At the EAM (force field) level, the Ti-Ni compound TiNi₅ (No. 65) shows a lowest zone-center optical phonon frequency (negative if imaginary) of 165.2 1/cm.
At the DFT-PBEsol level, zirconium iron silicide (Zr₂FeSi₂) (No. 127) shows a lowest zone-center optical phonon frequency (negative if imaginary) of 48.89 1/cm.
According to DFT-PBEsol, Zn3SSeTe (Imm2) has a lowest zone-center optical phonon frequency (negative if imaginary) of 55.30 1/cm.
At the DFT-PBEsol level, titanium vanadium nitride (Ti₄VN₄) (No. 87) shows a lowest zone-center optical phonon frequency (negative if imaginary) of 242.9 1/cm.
At the DFT-PBEsol level, the La-Ni-Cu-Al compound LaNiCuAl₂ (No. 129) shows a lowest zone-center optical phonon frequency (negative if imaginary) of 45.67 1/cm.
According to DFT-PBEsol, gallium aluminum phosphide (Ga₄AlP₅) (No. 160) has a lowest zone-center optical phonon frequency (negative if imaginary) of 57.92 1/cm.
According to PET-OMat-S (machine-learned potential), sodium silver iodide (Na₄AgI₅) (No. 166) has a lowest zone-center optical phonon frequency (negative if imaginary) of 21.34 1/cm.
At the DFT-PBEsol level, the Fe-Pd-Au compound Fe₂Pd₆Au (No. 69) shows a lowest zone-center optical phonon frequency (negative if imaginary) of 96.48 1/cm.
At the DFT-PBEsol level, the Fe-Pd-Zn compound FePd₂Zn (No. 123) shows a lowest zone-center optical phonon frequency (negative if imaginary) of 110.3 1/cm.
At the PET-OMat-S (machine-learned potential) level, CrMoCN (No. 156) shows a lowest zone-center optical phonon frequency (negative if imaginary) of 169.8 1/cm.
According to MACE-MPA-0 (machine-learned potential), Mn2Co3Al (Cmmm) has a lowest zone-center optical phonon frequency (negative if imaginary) of 127.5 1/cm.
At the PET-OMAD-S (machine-learned potential) level, the Zr-Pt-Pd compound ZrPt₄Pd (No. 63) shows a lowest zone-center optical phonon frequency (negative if imaginary) of 77.70 1/cm.